{"formula": "lanthanum formate", "sg": "R3m, No. 160", "xc": "r²SCAN", "highest electromechanical coupling k² in the thickness-shear mode [%]": 4.7, "largest effective transverse piezoelectric coefficient of a clamped film [C/m²]": 0.41, "maximum thin-film energy harvesting figure of merit [GPa]": 2.2}
{"formula": "HgCd4S5", "sg": "R3m, No. 160", "xc": "r2SCAN+rVV10 and r2SCAN", "highest electromechanical coupling k² in the thickness-shear mode [%]": 7.3, "largest effective transverse piezoelectric coefficient of a clamped film [C/m²]": 0.51, "maximum thin-film energy harvesting figure of merit [GPa]": 2.5}
{"formula": "Zn2VIO7", "sg": "Pc, No. 7", "xc": "r²SCAN", "highest electromechanical coupling k² in the thickness-shear mode [%]": 8.8, "largest effective transverse piezoelectric coefficient of a clamped film [C/m²]": 0.65, "maximum thin-film energy harvesting figure of merit [GPa]": 2.8}
{"formula": "SrAs", "sg": "P-62m", "xc": "r2SCAN+rVV10 and r2SCAN", "highest electromechanical coupling k² in the thickness-shear mode [%]": 0.2, "largest effective transverse piezoelectric coefficient of a clamped film [C/m²]": 0.09, "maximum thin-film energy harvesting figure of merit [GPa]": 0.1}
{"formula": "langasite-type BNGS", "xc": "r²SCAN", "highest electromechanical coupling k² in the thickness-shear mode [%]": 5.0, "largest effective transverse piezoelectric coefficient of a clamped film [C/m²]": 0.71, "maximum thin-film energy harvesting figure of merit [GPa]": 4.6}
{"formula": "Bi2O3", "sg": "P-421c", "xc": "r²SCAN", "highest electromechanical coupling k² in the thickness-shear mode [%]": 1.9, "largest effective transverse piezoelectric coefficient of a clamped film [C/m²]": 0.47, "maximum thin-film energy harvesting figure of merit [GPa]": 0.6}
{"formula": "Zr2Ru3Sb2", "sg": "R3m, No. 160", "xc": "r²SCAN", "highest electromechanical coupling k² in the thickness-shear mode [%]": 0.3, "largest effective transverse piezoelectric coefficient of a clamped film [C/m²]": 0.48, "maximum thin-film energy harvesting figure of merit [GPa]": 0.57}
{"formula": "Cs3BiSe3", "sg": "P213, No. 198", "xc": "r2SCAN+rVV10 and r2SCAN", "highest electromechanical coupling k² in the thickness-shear mode [%]": 0.0, "largest effective transverse piezoelectric coefficient of a clamped film [C/m²]": 0.01, "maximum thin-film energy harvesting figure of merit [GPa]": 0}
{"formula": "aluminate sodalite Ca4Al6O12Te", "xc": "r²SCAN", "highest electromechanical coupling k² in the thickness-shear mode [%]": 9.1, "largest effective transverse piezoelectric coefficient of a clamped film [C/m²]": 0.61, "maximum thin-film energy harvesting figure of merit [GPa]": 4.7}
{"formula": "Cd4Te3Se", "sg": "P-43m, No. 215", "xc": "r2SCAN+rVV10 and r2SCAN", "highest electromechanical coupling k² in the thickness-shear mode [%]": 0.6, "largest effective transverse piezoelectric coefficient of a clamped film [C/m²]": 0.12, "maximum thin-film energy harvesting figure of merit [GPa]": 0.2}
{"formula": "HfO2", "sg": "Pca21", "xc": "r²SCAN", "highest electromechanical coupling k² in the thickness-shear mode [%]": 1.9, "largest effective transverse piezoelectric coefficient of a clamped film [C/m²]": 1.47, "maximum thin-film energy harvesting figure of merit [GPa]": 10.9}
{"formula": "Ge7Si9", "sg": "Pm, No. 6", "xc": "r²SCAN", "highest electromechanical coupling k² in the thickness-shear mode [%]": 0.0, "largest effective transverse piezoelectric coefficient of a clamped film [C/m²]": 0.00, "maximum thin-film energy harvesting figure of merit [GPa]": 0}